Q: What does r2SCAN+rVV10 give for Li4SiS4 [Pnma]?
A: The volume is 18 Å³ per atom.

Q: What does our DFT code (r2SCAN) give for a crystal of GaSb with beryllium doping of 10^19.8 per cm³, thermally annealed at 400 °C following 700 °C growth at anion share 1 under hydrogen at 10^−1 bar?
A: The log10 of the holes per cm³ is 19.80, the acceptor level is 0.00997 eV, the log10 of the solubility per cm³ is 20.65 and the supersaturation is -0.524 eV.

Q: What does r²SCAN give for the (010) facet of Li₂Mo₅Ni₁₂ [Immm] (spin-unpolarized)?
A: The surface energy is 0.7 J/m².

Q: What does GGA-PBE give for the (221) facet of Ba₃InN [Pm3̄m]?
A: The surface energy is 0.3 J/m².

Task: estimate the VASP (PBEsol) result for CuZn (B₂) with the Zn-richness parameter set to 0.49.
Answer: share of {100} facets 19.9 %, share of the leading facets 77.2 %, spread of the work function 256 meV and mean surface stress 1.32 N/m

Q: What does GGA-PBE give for the (101̄1) facet of Cu₂Sr [P6/mmm]?
A: The work function is 3.1 eV.

Task: estimate the r²SCAN result for the (0001) facet of AuSiTm [P6̄m2].
Answer: surface energy 1.5 J/m²

Q: What does GGA-PBEsol give for IrMgSi [Pnma]?
A: The calculated band gap is 0.0 eV.

Task: estimate the GGA-PBE result for KPt₂ [P6/mmm].
Answer: density 8.62 g/cm³, energy above competing phases 286 meV/atom, cohesive energy 3.88 eV/atom and states at Fermi level 1.35 per eV per atom

Task: estimate the r²SCAN result for the (001) surface of CaFeIrSi2 [I-4m2] (another cut).
Answer: surface energy 1.4 J/m²

Q: What does GGA-PBE give for Cr2BeB2 [P4/mbm]?
A: The formation energy is -0.4 eV per atom.

Q: What does VASP (PBEsol) give for B-doped Si (N_B = 1 × 10¹⁷ cm⁻³, strain ε = +0.4%) (remark: the next with an even envelope)?
A: The splitting to the next level is 26.2 meV.